Task: estimate the r²SCAN+rVV10//rev-vdW-DF2 result for the chd ligand (1,3-cyclohexadiene) bound to the Rh(111) surface (chd: 1,3-cyclohexadiene) (remark: the same calculation in rev-vdW-DF2 missed its lab check on binding energies; the slab's lower magnetic state isn't used).
Answer: harmonic free energy of adsorption at 10 Pa (200 °C) -1.45 eV, harmonic free energy of adsorption at 10 Pa (300 °C) -1.17 eV and harmonic free energy of adsorption at 10 Pa (400 °C) -0.88 eV

Task: estimate the optB88-vdW//rev-vdW-DF2 result for CO adsorbed on Mo(321) (remark: the same calculation in rev-vdW-DF2 missed its lab check on binding energies).
Answer: harmonic free energy of adsorption at 10 Pa (200 °C) -0.97 eV, harmonic free energy of adsorption at 10 Pa (300 °C) -0.73 eV and harmonic free energy of adsorption at 10 Pa (400 °C) -0.50 eV

Q: What does r²SCAN+rVV10//rev-vdW-DF2 give for CH₄ adsorbed on the Si-terminated (112) surface of tetragonal MoSi₂ (remark: the same calculation in rev-vdW-DF2 missed its lab check on binding energies)?
A: The harmonic free energy of adsorption at 10 Pa (200 °C) is 0.65 eV, the harmonic free energy of adsorption at 10 Pa (300 °C) is 0.80 eV and the harmonic free energy of adsorption at 10 Pa (400 °C) is 0.95 eV.

Q: What does rev-vdW-DF2 give for Hhfac adsorbed on Ir(111) (Hhfac: hexafluoroacetylacetone (enol)) (remark: this method missed its lab check on binding energies)?
A: The harmonic free energy of adsorption at 10 Pa (200 °C) is -0.19 eV, the harmonic free energy of adsorption at 10 Pa (300 °C) is 0.13 eV and the harmonic free energy of adsorption at 10 Pa (400 °C) is 0.44 eV.

Task: estimate the optB88-vdW//rev-vdW-DF2 result for SiH₂I₂ on Si-terminated CoSi₂(111) (remark: the same calculation in rev-vdW-DF2 missed its lab check on binding energies).
Answer: harmonic free energy of adsorption at 10 Pa (200 °C) 0.66 eV, harmonic free energy of adsorption at 10 Pa (300 °C) 0.91 eV and harmonic free energy of adsorption at 10 Pa (400 °C) 1.16 eV

Task: estimate the r²SCAN+rVV10//rev-vdW-DF2 result for AlCl3 adsorbed on Cu(111) (remark: the same calculation in rev-vdW-DF2 missed its lab check on binding energies).
Answer: harmonic free energy of adsorption at 10 Pa (200 °C) -0.49 eV, harmonic free energy of adsorption at 10 Pa (300 °C) -0.26 eV and harmonic free energy of adsorption at 10 Pa (400 °C) -0.03 eV

Q: What does r²SCAN+rVV10//rev-vdW-DF2 give for CoF₂ on Co(0001) (remark: the same calculation in rev-vdW-DF2 missed its lab check on binding energies)?
A: The harmonic free energy of adsorption at 10 Pa (200 °C) is -1.40 eV, the harmonic free energy of adsorption at 10 Pa (300 °C) is -1.14 eV and the harmonic free energy of adsorption at 10 Pa (400 °C) is -0.89 eV.

Q: What does RPBE//rev-vdW-DF2 give for TaI₅ on Al-terminated Al₃Ta(110) (remark: the same calculation in rev-vdW-DF2 missed its lab check on binding energies; some starts fell apart, so it may be short-lived)?
A: The harmonic free energy of adsorption at 10 Pa (200 °C) is 0.32 eV, the harmonic free energy of adsorption at 10 Pa (300 °C) is 0.60 eV and the harmonic free energy of adsorption at 10 Pa (400 °C) is 0.88 eV.

Q: What does optB88-vdW//rev-vdW-DF2 give for Al(CH3)3 adsorbed on Ru(0001) (remark: the same calculation in rev-vdW-DF2 missed its lab check on binding energies; some starts fell apart, so it may be short-lived)?
A: The harmonic free energy of adsorption at 10 Pa (200 °C) is -0.36 eV, the harmonic free energy of adsorption at 10 Pa (300 °C) is -0.08 eV and the harmonic free energy of adsorption at 10 Pa (400 °C) is 0.21 eV.

Q: What does optB88-vdW//rev-vdW-DF2 give for atomic I adsorbed on Al-terminated Al3Ti(110) (remark: the same calculation in rev-vdW-DF2 missed its lab check on binding energies)?
A: The harmonic free energy of adsorption at 10 Pa (200 °C) is -1.74 eV, the harmonic free energy of adsorption at 10 Pa (300 °C) is -1.54 eV and the harmonic free energy of adsorption at 10 Pa (400 °C) is -1.34 eV.

Task: estimate the r²SCAN+rVV10//rev-vdW-DF2 result for MoOCl₂ on Si-terminated Mo₅Si₃(110) (remark: the same calculation in rev-vdW-DF2 missed its lab check on binding energies).
Answer: harmonic free energy of adsorption at 10 Pa (200 °C) -2.56 eV, harmonic free energy of adsorption at 10 Pa (300 °C) -2.25 eV and harmonic free energy of adsorption at 10 Pa (400 °C) -1.93 eV

Q: What does rev-vdW-DF2 give for CH₂NH on Al/Sc-terminated Al₃Sc(111) (remark: this method missed its lab check on binding energies)?
A: The harmonic free energy of adsorption at 10 Pa (200 °C) is -0.80 eV, the harmonic free energy of adsorption at 10 Pa (300 °C) is -0.53 eV and the harmonic free energy of adsorption at 10 Pa (400 °C) is -0.27 eV.

Task: estimate the rev-vdW-DF2 result for SiI₂ on Si-terminated MnP-type RhSi(011), axes b < a < c (remark: this method missed its lab check on binding energies; some starts fell apart, so it may be short-lived).
Answer: harmonic free energy of adsorption at 10 Pa (200 °C) -1.69 eV, harmonic free energy of adsorption at 10 Pa (300 °C) -1.42 eV and harmonic free energy of adsorption at 10 Pa (400 °C) -1.15 eV

Task: estimate the optB88-vdW//rev-vdW-DF2 result for CH₃NH₂ adsorbed on the silicon-terminated (021) face of the C49 polymorph of TiSi₂ (a axis shortest, b axis longest) (remark: the same calculation in rev-vdW-DF2 missed its lab check on binding energies).
Answer: harmonic free energy of adsorption at 10 Pa (200 °C) 0.24 eV, harmonic free energy of adsorption at 10 Pa (300 °C) 0.48 eV and harmonic free energy of adsorption at 10 Pa (400 °C) 0.71 eV

Task: estimate the r²SCAN+rVV10//rev-vdW-DF2 result for surface-bound Al(CH₃CH(CH₂)CH₃)F₂ on RhAl (110), Al/Rh-terminated (remark: the same calculation in rev-vdW-DF2 missed its lab check on binding energies).
Answer: harmonic free energy of adsorption at 10 Pa (200 °C) -0.86 eV, harmonic free energy of adsorption at 10 Pa (300 °C) -0.57 eV and harmonic free energy of adsorption at 10 Pa (400 °C) -0.29 eV

Q: What does rev-vdW-DF2 give for SiI₂ on Ni/Si-terminated NiSi(111) (remark: this method missed its lab check on binding energies; the surface itself rearranges; a bond is so stretched that an adsorbate may be little more than its pieces; some starts fell apart, so it may be short-lived)?
A: The harmonic free energy of adsorption at 10 Pa (200 °C) is -1.38 eV, the harmonic free energy of adsorption at 10 Pa (300 °C) is -1.11 eV and the harmonic free energy of adsorption at 10 Pa (400 °C) is -0.84 eV.

Q: What does optB88-vdW//rev-vdW-DF2 give for Al(CH3)2F adsorbed on W(110) (remark: the same calculation in rev-vdW-DF2 missed its lab check on binding energies; a bond is so stretched that an adsorbate may be little more than its pieces; some starts fell apart, so it may be short-lived)?
A: The harmonic free energy of adsorption at 10 Pa (200 °C) is -0.36 eV, the harmonic free energy of adsorption at 10 Pa (300 °C) is -0.07 eV and the harmonic free energy of adsorption at 10 Pa (400 °C) is 0.22 eV.

Task: estimate the r²SCAN+rVV10//rev-vdW-DF2 result for RuCl₃ on Al-terminated RuAl(100) (remark: the same calculation in rev-vdW-DF2 missed its lab check on binding energies; a bond is so stretched that an adsorbate may be little more than its pieces; some starts fell apart, so it may be short-lived).
Answer: harmonic free energy of adsorption at 10 Pa (200 °C) -4.15 eV, harmonic free energy of adsorption at 10 Pa (300 °C) -3.86 eV and harmonic free energy of adsorption at 10 Pa (400 °C) -3.58 eV

Task: estimate the RPBE//rev-vdW-DF2 result for CH₂NH on Si/Ti-terminated Ti₅Si₃(0001) (remark: the same calculation in rev-vdW-DF2 missed its lab check on binding energies; its magnetic state may differ from rev-vdW-DF2's; the program warned about an electronic state).
Answer: harmonic free energy of adsorption at 10 Pa (200 °C) -0.49 eV, harmonic free energy of adsorption at 10 Pa (300 °C) -0.22 eV and harmonic free energy of adsorption at 10 Pa (400 °C) 0.05 eV

Task: estimate the r²SCAN+rVV10//rev-vdW-DF2 result for I2 adsorbed on the Si-terminated (112) surface of tetragonal WSi₂ (remark: the same calculation in rev-vdW-DF2 missed its lab check on binding energies; some starts fell apart, so it may be short-lived).
Answer: harmonic free energy of adsorption at 10 Pa (200 °C) -0.23 eV, harmonic free energy of adsorption at 10 Pa (300 °C) 0.00 eV and harmonic free energy of adsorption at 10 Pa (400 °C) 0.23 eV